{"compound": "Nb₂Sn₂S₅Se₃", "space_group": "Cm", "method": "rev-vdW-DF2", "lattice constant a [Å]": 24.34, "lattice constant b [Å]": 3.600, "lattice constant c [Å]": 6.640, "density [g/cm³]": 4.843, "mean distance to the nearest neighbour [Å]": 2.519, "β of the conventional cell [°]": 104.8}
{"compound": "RuAl₂", "space_group": "I4/mmm", "system": "neutral Ru vacancy defect (Vac_Ru), 27 atoms per supercell", "method": "optB88-vdW", "theoretical gap between filled and empty levels [eV]": 0.000}